Simulation summary

PBEsol ΔSCF on r2SCAN+rVV10 geometries run on bare (111)-oriented rhodium surface, surface Rh atom (bonded to 9 Rh, and to O of the adsorbate; 0.1 Å above the adsorbate-free surface's top heavy atom) beside intact adsorbed EtCOOH, coverage = 1.01/nm2 (remark: its lab check passed, but had no case like this) finished: Fermi-referenced Rh 3d5/2 XPS binding energy calibrated to a single measured peak = 307.09 eV, Rh 3d5/2 core-level shift with respect to the substrate line = -0.13 eV